First-principles data

TmAu (Cmcm, No. 63)
functional: r²SCAN
shear modulus: 16.5 GPa
Young's modulus: 46.8 GPa
Poisson ratio: 0.42
density: 13.5 g/cm³
hydrostatic bulk modulus: 96.3 GPa
universal anisotropy index: 34

Ni$_2$(SeO$_3$)(SeO$_4$) (Cm, No. 8)
functional: r2SCAN+U+rVV10
field gradient Vzz (Ni): 2.13 ×10²¹ V/m²
field gradient's asymmetry (Ni): 0.49
quadrupole coupling size (Ni): 8.34 MHz
highest NQR line (Ni): 4.34 MHz